First-principles data

Crystal  System  Method  Remark  Workfunction [eV]
ZrSnSe4  sheet, +1.2% biaxial strain in its plane  PW91  -  5.93
LaI$_{2}$  freestanding sheet, biaxially strained in plane by +3.2%  DFT (PBEsol)  -  3.91
Hg3Ga3Se2STe3  sheet, on the lattice of In3Ga3Se2STe3  DFT (PBEsol)  doubtful  5.57
TaSe$_{2}$  freestanding sheet  DFT (PBE)  -  5.39
MoReS$_{2}$Se$_{2}$  freestanding sheet  DFT (PBE)  doubtful  4.72
TaS$_{2}$  freestanding sheet  DFT (PBE)  -  5.06
NbMoO$_{4}$  freestanding sheet  DFT (LDA)  -  7.69
HfVS4  sheet, +2% biaxial strain in its plane  RPBE  -  6.08
AgGaSSe  freestanding sheet  HSEsol  doubtful: this k-mesh is coarse for a metal  4.92
HfZrSe$_{2}$Te$_{2}$  freestanding sheet  DFT (PBE)  -  4.81
Ga$_{2}$SeTe$_{2}$  freestanding sheet  DFT (PBE)  doubtful  5.03
MoS$_{2}$  freestanding sheet  DFT (PBE)  -  5.11
PbSTe  freestanding sheet  RPBE  doubtful  5.30
ReSeS  freestanding sheet, at the lattice parameters of TaSeS  DFT (PBE)  doubtful  3.84
SrZrTe6  sheet  DFT (PBEsol)  doubtful  4.26
BiTaSe$_{4}$  freestanding sheet, uniaxial strain of +1% in the sheet plane, transverse to the shortest primitive vector  DFT (PBE)  -  5.51
MoReSe$_{4}$  freestanding sheet, at the lattice parameters of MoReS$_{4}$  DFT (LDA)  -  4.44
Hf$_{2}$TiSe$_{3}$Te$_{3}$  freestanding sheet, biaxially strained in plane by +1.5%  DFT (r2SCAN)  -  5.07
AlSb  freestanding sheet, uniaxial strain of +0.75% in the sheet plane, transverse to the shortest primitive vector  DFT (PBEsol)  -  4.19
NbSnSe$_{4}$  freestanding sheet  DFT (r2SCAN)  -  5.45
HfNbS$_{4}$  freestanding sheet, biaxially strained in plane by -1%  DFT (PBEsol)  -  5.39
Zr2VSe6  sheet  DFT (LDA)  -  5.60
VHfS$_{2}$Se$_{2}$  freestanding sheet  DFT (PBE)  -  5.59
NbTe$_{2}$  freestanding sheet  DFT (PBE)  -  4.65